DFT results

1. potassium rubidium oxide KRbO [P4/nmm]: DFT-PBEsol lowest optical-branch frequency at the BZ center (negative for an imaginary mode) -46.84 cm^-1
2. BaRhCu2 [R3m]: PET-MAD-S 1.6 (machine-learned potential) ΔHf -0.14 eV/atom
3. gallium telluride GaTe [R3̄m], -0.75% uniaxial strain along [11-20]: rev-vdW-DF2 (remark: doubtful: the gap is so narrow that the bands may be crossed or inverted) theoretical bandgap 0.10 eV [experiment: unstrained GaTe (layered, C2/m): band gap = 1.8 eV (0 K)]
4. Al₃PAs₂ [Imm2]: B3LYP theoretical bandgap 2.78 eV